1. ordered Ge₀.₂₅Sn₀.₇₅O₂ (Immm, #71), N_O (site 3 of 3), 1 of 16 replaced: r²SCAN energy of substitution 4.39 eV
2. LaY3Se4 (Pm-3m), Zr substituting for La, 1 in 4: PET-OMat-S (machine-learned potential) energy of substitution 1.62 eV
3. dolomite-type SrB₂SnO₆ (R-3, #148), Bi_Sn, 1 of 4 replaced: PET-OMat-S (machine-learned potential) energy of substitution 2.38 eV
4. CoNi₃Si₈ (Pmmm, #47), As_Si (next to 4 Ni), 1 of 16 replaced: SevenNet-l3i5 (machine-learned potential) energy of substitution 0.48 eV
5. ordered AuBr₀.₅I₀.₅ (Amm2, #38), Te_Br, 1 of 8 replaced: PET-OMAD-S (machine-learned potential) (remark: doubtful: it includes the strain energy of another functional's geometry) energy of substitution 0.77 eV
6. CoCuBC (Amm2, #38), Au_Co, 1 of 8 replaced: PBEsol energy of substitution 1.79 eV
7. germanium(II) sulfide, Br_S in a sheet, 1 of 16 replaced: MACE-MPA-0 (machine-learned potential) energy of substitution 0.24 eV
8. ordered Ga₀.₆Al₀.₄As (Cm, #8), Zn_Ga (site 2 of 2), 1 of 9 replaced: PBE (remark: doubtful) energy of substitution 0.73 eV
9. MoAl₂ (Cmmm, #65), Ga_Al (site 2 of 3), 1 of 36 replaced: r²SCAN energy of substitution 0.29 eV
10. BaMg₂Bi₂ (P-3m1, #164), As_Bi, 1 of 12 replaced: PBEsol energy of substitution -0.57 eV
11. TaNb₃C₃ (R3m, #160), W_Ta, 1 of 4 replaced: AM05 (remark: doubtful: it includes the strain energy of another functional's geometry) energy of substitution 0.98 eV
12. ordered Hf₀.₂₅Ti₁.₇₅N (Amm2, #38), S_N (site 1 of 3), 1 of 8 replaced: PET-OMat-S (machine-learned potential) energy of substitution 1.91 eV